α-GaN, In_Ga-Mn_Ga associate, charge +1, spin 3/2, about C1 symmetry, nucleus: Ga with 4 N at 1.93 to 2.00 Å, 3.15 Å from the atom with the most spin; HSE06 (remark: the isotropic part lacks core polarization); isotropic hyperfine parameter a(⁶⁹Ga): 20.0 MHz; anisotropic part (A∥ − a_iso)/2 of the ⁶⁹Ga hyperfine interaction: 0.98 MHz